DFT-HSE06 predicts that orthorhombic Tb$_2$HfS$_5$ [Pnma, orthorhombic] (remark: 4f levels left out) has a computed E$_g$^dir of 1.96 eV, a computed band gap with SOC of 1.92 eV and a computed lowest direct bandgap including spin-orbit interaction of 1.92 eV.

r2SCAN+rVV10 predicts that triclinic C$_{12}$H$_{10}$CuIN$_4$ [P$\bar{1}$, triclinic] has an effective electron mass at 16° to the [1$\bar{1}$1] direction of 2.4 m_e, an effective electron mass at 19° to the [1$\bar{1}$$\bar{1}$] direction of 3.2 m_e and an effective mass of electrons at an angle of 19° to the normal of the (100) plane of 6.3 m_e.

DFT-r2SCAN predicts that tetragonal YPd$_4$Au$_8$ [I4/mmm, tetragonal] has a DOS(E$_F$) (with SOC) of 0.32 per eV per atom.

DFT-r2SCAN predicts that rhombohedral Ti$_2$AsN [R3m, rhombohedral] has a 2p orbital population per N atom (occupied states) of 4.1 and a mean energy of the filled nitrogen 2p states measured from the Fermi level of -5.43 eV.